DFT results

crystal	case	method	remark	result
structurally distorted (100)-oriented cubic TaN with a bare surface	surface Ta atom (bonded to 5 N, and to O of the adsorbate; 0.6 Å below the adsorbate-free surface's top heavy atom; one of 2 alike) beside intact adsorbed acetic acid, surface coverage 0.65 nm⁻²	PBEsol ΔSCF on r2SCAN+rVV10 geometries	its lab check passed, but had no case like this; the thin slab distorts; the surface is metastable, as it has a lower form; the slab is probably too thin, so it may be 0.4 eV off; at best metastable, as a reacted form is lower	Ta 4f7/2 binding energy shift relative to the substrate peak -0.13 eV
amorphous SiO2 bearing 4.1 OH groups per square nanometer	Ta atom (in C10H31N5Ta; bonded to 5 N, and to O of the surface) of reacted Ta(NMe2)5 (turned into C10H31N5Ta (with H from the slab, on O)), surface coverage 0.69 nm⁻²	r2SCAN ΔSCF on r2SCAN+rVV10 geometries	not checked against measurements; one small patch, and a learned potential made the glass; the surface is metastable, as it has a lower form; other products may be lower; less sure for a transition metal in a compound	core-level Ta 4f7/2 binding-energy shift (relative to Ta bonded to 5 N in gaseous Ta(NMe2)5) 0.60 eV; initial-state part of the Ta 4f7/2 shift (relative to Ta bonded to 5 N in gaseous Ta(NMe2)5) 1.16 eV; final-state (screening) part of the Ta 4f7/2 shift (relative to Ta bonded to 5 N in gaseous Ta(NMe2)5) -0.56 eV